{"formula": "body-centered cubic sodium", "case": "(111) surface plane, 9.6 Å thick film", "xc": "r2SCAN+D3(BJ)", "N(E) within ~0.2 eV of EF [states/eV per atom]": 0.529}
{"formula": "Mg₄PtPdGe₂", "sg": "P6̄m2, No. 187", "case": "(112̄0) surface plane, 10.9 Å thick film", "xc": "r2SCAN+SOC", "remark": "doubtful", "N(E) within ~0.2 eV of EF [states/eV per atom]": 0.199}
{"formula": "Ba2Pt4InSn", "sg": "P-3m1", "case": "(10-10) surface, 12.0 Å film", "xc": "r2SCAN+SOC", "N(E) within ~0.2 eV of EF [states/eV per atom]": 0.548}
{"formula": "Ti₂Ga", "sg": "Cmcm, No. 63", "case": "(001) surface plane, 11.3 Å thick film", "xc": "mBEEF", "N(E) within ~0.2 eV of EF [states/eV per atom]": 1.246}
{"formula": "Ba₄AuAg₂", "sg": "C2/m, No. 12", "case": "(110) surface plane, 13.8 Å thick film", "xc": "r2SCAN-L", "N(E) within ~0.2 eV of EF [states/eV per atom]": 0.811}
{"formula": "TiAu₄", "sg": "I4/m, No. 87", "case": "(101) surface plane, 16.9 Å thick film", "xc": "HSE06 hybrid DFT", "N(E) within ~0.2 eV of EF [states/eV per atom]": 0.315}
{"formula": "ZrAu2Ga", "case": "(110) film, about 9 Å thick", "xc": "DFT (PBEsol)", "N(E) within ~0.2 eV of EF [states/eV per atom]": 0.677}
{"formula": "Cu3Au-type TiIr₃", "case": "(311) surface plane, 5.8 Å thick film", "xc": "vdW-DF-C09", "N(E) within ~0.2 eV of EF [states/eV per atom]": 0.976}